Q: What does DFT (r2SCAN) give for orthorhombic Ga5Ge (100) (Cmmm, orthorhombic) (film 11.7 angstroms in thickness)?
A: The mean nearest-neighbour distance is 2.746 Å, the film thickness measured between the outermost atomic centers is 9.738 Å and the smallest interatomic separation is 2.723 Å.

Q: What does DFT (PBEsol) give for tetragonal CeTiGe (001) (I4/mmm, tetragonal) (film 7.9 angstroms in thickness)?
A: The mean nearest-neighbour distance is 2.788 Å, the film thickness measured between the outermost atomic centers is 5.446 Å and the smallest interatomic separation is 2.704 Å.